Simulation summary

| Crystal | System | Method | Remark | Insertion energy of the intact molecule from the gas phase to a site beside the bond in the empty glass [eV] |
|---|---|---|---|---|
| amorphous-phase Si2N2O | reaction Si-N + H2S → Si-SH + H-N of one molecule with one Si-N bond, one site selected as typical, initial bond length 1.75 Å, attacked Si linked to 1 O and 3 N, leaving-group N to 3 Si at 87° and 134° to the bond being broken | r2SCAN+rVV10 | not checked against measurements; a learned potential made the glass | 0.03 |
| amorphous silicon oxycarbide with 9% C and no H (modelled as Si42C10O64) | reaction Si-C + CH3OH → Si-OCH3 + H-C of one molecule with one Si-C bond, at one 1.97 Å bond picked for a low product, with the attacked Si bonded to 3 O and 1 C, and the leaving C to 4 Si at angles of 100°, 110° and 111° to the bond | rev-vdW-DF2 on r2SCAN+rVV10 geometries | not checked against measurements; the glass is a bond-switching model; other bonds change too | -0.59 |
| a-SiO2 (1 OH per 6 Si, Si36O75H6 supercell) | reaction Si-O + CH3OH → Si-OCH3 + H-O of one molecule with one Si-O bond, one scissile bond of 1.63 Å selected for a low-lying transition state, with 4 O around the target Si and 2 Si around the leaving O, whose other bond is at 136° to it | r2SCAN+rVV10 | not checked against measurements; the glass is a bond-switching model; other bonds change too | -0.29 |
| amorphous-phase GeS2 | reaction S-S + CH3OH → S-OCH3 + H-S of one molecule with one S-S bond, at one 2.06 Å bond picked for a low product, with the attacked S bonded to 1 S and 1 Ge, and the leaving S to 1 S and 1 Ge at an angle of 95° to the bond | PBE0-D3(BJ) on r2SCAN+rVV10 geometries | not checked against measurements; a learned potential made the glass | -0.42 |
| amorphous-phase Nb2O5 | reaction Nb-O + H2S → Nb-SH + H-O of one molecule with one Nb-O bond, attack at the Nb of one NbO5 unit, 1.83 Å bond picked for low final-state energy, leaving O shared by 2 Nb with a bridging angle of 109° | r2SCAN on r2SCAN+rVV10 geometries | not checked against measurements; a learned potential made the glass; the search is unsure in glasses with a metal | 0.17 |
| amorphous-phase GeSe | reaction Ge-Se + HF → Ge-F + H-Se of one molecule with one Ge-Se bond, at a typical bond of length 2.4 Å, where the Ge under attack has 2 Se and 2 Ge neighbors and the departing Se has 2 Ge, at 96° to the bond | r2SCAN on r2SCAN+rVV10 geometries | not checked against measurements; a learned potential made the glass | -0.24 |
| amorphous-phase InGaZnO4 | reaction In-O + H2S → In-SH + H-O of one molecule with one In-O bond, reaction at one typical 2.19 Å bond, where the attacked In has 6 O ligands and the departing O binds 4 In at 108°, 112° and 139° to that bond | r2SCAN+rVV10 | not checked against measurements; a learned potential made the glass; other bonds change too; the search is unsure in glasses with a metal | 2.30 |
| silicon-rich hydrogenated amorphous silicon nitride (SiN:H) with 13% H (modelled as Si52N56H16) | reaction Si-Si + HCl → Si-Cl + H-Si of one molecule with one Si-Si bond, at one 2.41 Å bond picked as typical, with the attacked Si bonded to 1 H, 2 N and 1 Si, and the leaving Si to 3 N and 1 Si at angles of 107°, 110° and 111° to the bond | r2SCAN on r2SCAN+rVV10 geometries | not checked against measurements; the glass is a bond-switching model | 1.90 |
| amorphous GeSe2 | reaction Se-Se + H2S → Se-SH + H-Se of one molecule with one Se-Se bond, at one 2.34 Å bond picked for a low transition state and for a low product, with the attacked Se bonded to 1 Se and 1 Ge, and the leaving Se to 1 Se and 1 Ge at an angle of 101° to the bond | r2SCAN on r2SCAN+rVV10 geometries | not checked against measurements; a learned potential made the glass; counted from a lower form of the glass | -0.18 |
| low-density amorphous SiO2 | reaction Si-O + HCl → Si-Cl + H-O of one molecule with one Si-O bond, one scissile bond of 1.62 Å selected for a low-lying transition state, with 4 O around the target Si and 2 Si around the leaving O, whose other bond is at 129° to it | r2SCAN on r2SCAN+rVV10 geometries | not checked against measurements; the glass is a bond-switching model | -0.15 |
| amorphous-phase TeO2 | reaction Te-O + H2O → Te-OH + H-O of one molecule with one Te-O bond, one scissile bond of 2.13 Å selected for a low-lying transition state, with 4 O around the target Te and 2 Te around the leaving O, whose other bond is at 112° to it | rev-vdW-DF2 on r2SCAN+rVV10 geometries | not checked against measurements; a learned potential made the glass; other bonds change too | -0.43 |
| amorphous MgSiO3 | reaction Mg-O + NH3 → Mg-NH2 + H-O of one molecule with one Mg-O bond, at one 2.09 Å bond picked as typical, with the attacked Mg bonded to 5 O, and the leaving O to 1 Si and 3 Mg at angles of 91°, 95° and 104° to the bond | r2SCAN on r2SCAN+rVV10 geometries | not checked against measurements; a learned potential made the glass; other bonds change too; the search is unsure in glasses with a metal | 2.13 |
| a-SiC:H (42 at.% H, Si40C44H60) | reaction Si-H + HBr → Si-Br + H2 of one molecule with one Si-H bond, one representative bond, length 1.48 Å, reacting Si center with 1 H and 3 C neighbors, departing H with 1 Si | rev-vdW-DF2 on r2SCAN+rVV10 geometries | not checked against measurements; the glass is a bond-switching model | 0.60 |
| amorphous SiO_x network with stoichiometry x = 1.75 (represented by Si40O70) | reaction Si-O + H2 → Si-H + H-O of one molecule with one Si-O bond, single 1.65 Å Si-O bond singled out for a low TS, attacked Si center bearing 2 O and 2 Si, outgoing O attached to 2 Si with its other bond 146° from the one that breaks | rev-vdW-DF2 on r2SCAN+rVV10 geometries | not checked against measurements; the glass is a bond-switching model | -0.10 |
| OSG network (SiCOH) of composition Si30C10O55H30 with a third as many CH3 groups as silicon atoms | reaction Si-CH3 + HBr → Si-Br + CH4 of one molecule with one Si-CH3 bond, for one 1.83 Å Si–C bond selected for low transition-state energy, attacked Si coordinated by 3 O and 1 C, leaving C by 3 H and 1 Si, at 110°, 110° and 112° to the breaking bond | r2SCAN on r2SCAN+rVV10 geometries | not checked against measurements; the glass is a bond-switching model | 0.01 |
| amorphous Si4O5N2 | reaction Si-N + HBr → Si-Br + H-N of one molecule with one Si-N bond, at one 1.75 Å bond picked for a low transition state, with the attacked Si bonded to 2 O and 2 N, and the leaving N to 3 Si at angles of 115° and 129° to the bond | PBE0-D3(BJ) on r2SCAN+rVV10 geometries | not checked against measurements; a learned potential made the glass | -0.46 |
| amorphous-phase Al3O3N | reaction Al-O + HBr → Al-Br + H-O of one molecule with one Al-O bond, single representative site, d(Al–O) = 1.84 Å, attacked Al coordination: 4 O + 1 N, leaving O coordination: 3 Al, ∠Al–O–Al = 95° and 122° to the breaking bond | r2SCAN+rVV10 | not checked against measurements; a learned potential made the glass; other bonds change too; the search is unsure in glasses with a metal | 3.88 |